We ran r2SCAN+rVV10 on Tl7Sb6S13 (R-3, no. 148) and found that its total magnetic moment per atom is 0.00 Bohr magnetons per atom.

When BeSO4·4H2O (P-4m2, no. 115) is calculated with r2SCAN+rVV10, the calculated density is 1.72 g/cm^3, the formation energy with respect to competing phases is 15 meV/atom and the cohesive energy per atom is 4.08 eV per atom. In the lab, BeSO4(H2O)4 (tetragonal, I-4c2) shows a density of 1.713 g/cm³ (283.65 K).

When CePtIn4 (Cmcm, no. 63) is calculated with r2SCAN meta-GGA, the calculated density is 9.23 g/cm^3, the formation energy with respect to competing phases is 4 meV/atom, the cohesive energy per atom is 3.86 eV per atom and the DOS(EF) is 0.36 per eV per atom.

When Zr3B4H3 (R-3m, no. 166) is calculated with DFT (PBE), the shear modulus is 148 GPa and the Young's modulus is 360 GPa.

When CsAu (Cmcm, no. 63) is calculated with r2SCAN meta-GGA, the E_f is -0.37 eV per atom.

When FeMoO4 (I-4m2) is calculated with r2SCAN+U, the lower of the donor d fraction at the top of the valence band and the acceptor d fraction at the bottom of the conduction band is 41 %.

We ran r2SCAN+U on Be2MnF6 (C2/c) and found that its computed smallest direct gap is 5.16 eV.

We ran DFT (PBE) on Cs2AgFeF6 (Fm-3m, no. 225) and found that its max. atomic moment is 3.89 Bohr magnetons, its magnetic polarization J is 0.00 T and its E(lowest non-FM order) − E(FM) is -11 meV per magnetic atom.

When ScTaNi2Si2 (Pmn2_1, no. 31) is calculated with r2SCAN meta-GGA, the E_f is -0.79 eV per atom.

We ran DFT (PBE) on K2TaSbO6 (Fm-3m) and found that its atomic volume is 13.0 A^3/atom.

We ran HSE06 hybrid DFT on rhombohedral CsPbF3 and found that its computed band gap is 4.81 eV.

We ran r2SCAN meta-GGA on VCrReMn (P4/nmm, no. 129) (ISPIN = 1) and found that its bulk modulus B0 is 289 GPa.